Simulation summary

TiPdS₂ (P-6m2, No. 187)
functional: LDA+SOC
average DOS within approximately ±0.2 eV of the Fermi level: 0.703 states/eV per atom
mean Fermi speed: 3.115 10⁵ m/s

ordered Cd₀.₈Hg₀.₂O (I4/m, No. 87)
functional: DFT-HSE06
formation enthalpy: -0.84 eV atom⁻¹

Mg3BN3 (P4/mmm)
functional: DFT-r2SCAN
remark: without LO-TO splitting
highest phonon wavenumber at q = 0 (without LO–TO splitting): 1777 cm⁻¹

Nb₆AlSn (Pm-3, No. 200)
functional: DFT-PBEsol
average DOS within approximately ±0.2 eV of the Fermi level: 1.423 states/eV per atom

LaCu₂Si₂ (Fmmm, No. 69)
functional: DFT-PBEsol
bulk modulus: 119 GPa

NaLiCdSnS₃Se (P1, No. 1)
functional: DFT-r2SCAN
cell volume per atom: 25.6 Å3/atom

YWB4 (P6/mmm)
functional: MS1
cell volume per atom: 10.0 Å3/atom

SbGaF6 (R-3)
functional: DFT-r2SCAN
ρ_calc: 4.459 g/cm^3
avg. NN distance rNN: 1.934 angstrom
a: 5.246 angstrom
length of lattice vector c: 14.32 angstrom
average nearest-neighbor distance at the 6-coordinate Ga site: 1.895 angstrom

K₄OI₂ (I4/mmm, No. 139)
functional: AM05
cell volume per atom: 35.7 Å3/atom

InGa₂P₂As (I-4m2, No. 119), P = 3 GPa
functional: DD-RSH-CAM
theoretical E_gap: 1.77 eV

La2Pt2Mg (C2/m)
functional: DFT-HSE06
theoretical E_gap: 0.00 eV

ordered Sc₀.₅Al₀.₅N (R-3m, No. 166), P = 12 GPa
functional: DFT-PBEsol
lowest q = 0 optical phonon frequency ν_opt (minus sign if imaginary): 243.7 cm⁻¹
one-third of the trace of the high-frequency dielectric tensor: 8.039
n∞ (orientational average): 2.835
ne − no: -0.022

Ni2PtMn (P4/mmm)
functional: DFT-HSE06
C13: 111.2 GPa
C33: 192.3 GPa
C44: 86.93 GPa
largest local spin magnetic moment μ_spin: 4.225 μB
Poisson's ratio (Hill): 0.307
isotropic aggregate VP: 4.581 km/s

InAl3Sb2As2 (Amm2)
functional: DFT-r2SCAN
cell volume per atom: 27.4 Å3/atom

LaRuBN (P4/nmm, No. 129)
functional: DFT-PBEsol
lowest q = 0 optical phonon frequency ν_opt (minus sign if imaginary): 108.9 cm⁻¹
phonon-induced electrical resistivity in the c direction at room temperature: 115.3 uOhm cm
electronic mean free path ℓ at room temperature: 4.916 nm

PtSn2S3Se3 (P3m1)
functional: r2SCAN+rVV10
formation enthalpy: -0.49 eV atom⁻¹